| formula | system | functional | nearest-neighbour H–Ru spacing (minimum) [Å] | Bader charge of the H solute [e] | increase in normal expansion over the pure, solute-free grain boundary [Å] |
|---|---|---|---|---|---|
| H at the (11-24)[1-100] symmetric tilt boundary in hexagonal close-packed Ru | interstitial, 3.1 solute atoms/nm² | r2SCAN | 1.90 | -0.20 | 0.05 |